| compound | symmetry | case | theory | remark | result |
|---|---|---|---|---|---|
| Cd6S2SeTe3 | Cm | +2% biaxial strain in the (001) plane | mTASK | - | mean electron effective mass 0.16 m_e |
| CaRb2F2I2 | I4/mmm, tetragonal | - | r2SCAN | doubtful | lattice constant c 18.34 Å |
| Fe4EuCaSi4 | Cmmm, orthorhombic | biaxial ε_∥ = -1%, (010) plane | PBEsol | - | net magnetic moment 0.92 μB/atom |
| Ag8Ni | I4/mmm | +3% biaxial strain in the (001) plane, other dimensions held | r2SCAN+rVV10 | doubtful | density of states within about 0.2 eV of the Fermi level 0.325 states/eV per atom |